First-principles data

am-InGaZnO4, H atom (neighbours Zn at 1.71 Å (which has 4 O), Ga at 1.75 Å (4 O); nearest O at 2.55 and 2.65 Å) at an O vacancy holding two H (charge 0; as two H on metals; the missing O was bonded to 2 Ga and 1 Zn; nearest metals Ga at 1.9 Å, Zn at 2.1 Å, Ga at 2.5 Å, Ga at 3.1 Å and Zn at 3.4 Å) / LAK on r²SCAN geometries (remark: such values missed their lab check, which had only other elements; a learned potential made the glass) / ²H QCC (C_Q): 0.080 MHz / asymmetry parameter η of the electric field gradient tensor: 0.02